First-principles data

formula; space group; case; method; γ_surf [J/m^2]
AgRh2Sr6; P-31m; (11-20) facet, 3.7 Å film; SevenNet-0 (machine-learned potential); 0.42